1. MnFe₃Ni (112̄0) surface (R3m, rhombohedral), 6.1 Å slab: HSE12s (remark: doubtful: it includes the strain energy of another functional's geometry) γ_surf 0.54 J m-2
2. Ba3CrN3 (P63/m), (0001) surface, 10.8 Å film: PBEsol γ_surf 0.56 J m-2
3. TiTaIr₂ (1 1 0) surface (P4/mmm, tetragonal), 4.1 Å slab: LDA (remark: doubtful: it includes the strain energy of another functional's geometry) γ_surf 2.88 J m-2
4. Co3PtNi2 (I41/amd), (001) surface, 10.5 Å film: PBEsol γ_surf 2.88 J m-2
5. Ni₃Cu (1 0 0) surface (Imm2, orthorhombic), 4.9 Å slab: r2SCAN γ_surf 2.32 J m-2
6. SnSeTe (1 0 0) surface (C2/m, monoclinic), 11.6 Å slab: optB86b-vdW (remark: doubtful: it includes the strain energy of another functional's geometry) γ_surf 0.26 J m-2
7. FeCo5Al4 (P4/mmm), (110) surface, 8.0 Å film: r2SCAN (remark: doubtful) γ_surf 2.40 J m-2
8. BaNd₂CoO₅ (1 0 0) surface (Immm, orthorhombic), 3.7 Å slab: PBEsol+SOC γ_surf 0.91 J m-2
9. GaAlBAs3 (Imm2), (100) surface, 11.3 Å film: PBEsol γ_surf 0.72 J m-2
10. LaIr₂In₂ (1 0 0) surface (I4/mmm, tetragonal), 8.6 Å slab: PET-MAD-S 1.6 (machine-learned potential) γ_surf 1.20 J m-2
11. RbKCd₂As₂ (112̄0) surface (P3̄m1, trigonal), 11.3 Å slab: HISS (remark: doubtful: it includes the strain energy of another functional's geometry) γ_surf 0.48 J m-2
12. TiRuFeGe (F-43m), (110) surface, 10.4 Å film: PBEsol γ_surf 2.50 J m-2
13. Sn4Bi2P (R-3m), (10-11) surface, 11.0 Å film: MACE-MPA-0 (machine-learned potential) γ_surf 0.27 J m-2
14. NiWP2 (P63/mmc), (10-10) surface, 8.6 Å film: HSE06 (remark: doubtful: it includes the strain energy of another functional's geometry) γ_surf 2.01 J m-2
15. silver(II,III) oxide (Ag₃O₄) (P2₁/c, monoclinic), (0 1 0) facet, 9.2 Å slab: r2SCAN γ_surf 1.14 J m-2
16. sodium tetraiodoaluminate (NaAlI₄) (I4̄, tetragonal), (1 0 0) facet, 17.8 Å slab: PBEsol+D3(BJ) (remark: doubtful: it includes the strain energy of another functional's geometry) γ_surf 0.11 J m-2